DFT results

Formula  Space group  Case  Functional  Remark  Substitution energy [eV]
Nb4ZnAlC2  P-6m2  P-on-C substitution (P(C)), substitution level 1/8  GGA-PBEsol  -  1.4
CrB-type YSi  -  In-on-Si substitution (In(Si)), substitution level 1/16  r²SCAN  -  0.9
Mn2Cl2BrI  Cm  In-on-Mn substitution (In(Mn)) (next to 3 Br and 3 Cl), substitution level 1/8  HSE06  doubtful: it includes the strain energy of another functional's geometry  2.2
Bi2Sb2Ga2Te9  -  Ge substituting for Sb in a sheet, 1 in 4  r²SCAN  -  0.8
TaV2SnS8  P2/m  Al-on-vanadium substitution (Al(V)) (site 2 of 2), substitution level 1/4  r²SCAN+D3(BJ)-ATM  doubtful: it includes the strain energy of another functional's geometry  0.3
Ba2GeP2  P2_1/c  In-on-Ge substitution (In(Ge)), substitution level 1/8  HSE06  -  0.6
SrCo2PAs  I4mm  Rh-on-Co substitution (Rh(Co)), substitution level 1/10  PET-OMat-S (machine-learned potential)  -  -0.3
Hg7ZnTe8  Amm2  Au substituting for Hg (site 2 of 4), 1 in 14  r²SCAN  -  0.6
cubic BAs  -  Bi-on-As substitution (Bi(As)), substitution level 1/27  LAK  -  3.0
Pt2Si  P31m  Li-on-Si substitution (Li(Si)) (9-fold site), substitution level 1/9  HSE06  -  1.5
MoPt2Cu  P4/mmm  W-on-Mo substitution (W(Mo)), substitution level 1/8  r²SCAN  -  0.1
ScZr9In2  P4/mmm  Sn-on-In substitution (Sn(In)), substitution level 1/4  MS-B86bl  doubtful: it includes the strain energy of another functional's geometry  -0.5